Calculated properties

compound	symmetry	case	theory	remark	ΔE relative to the rutile structure [meV per atom]
tungsten oxide (WO₂)	#141	-	PET-MAD-S 1.6 (machine-learned potential)	-	144.3
bismuth oxide (BiO₂)	#136	starting space group Imma	DFT-HSE06	doubtful: it includes the strain energy of another functional's geometry	-0.64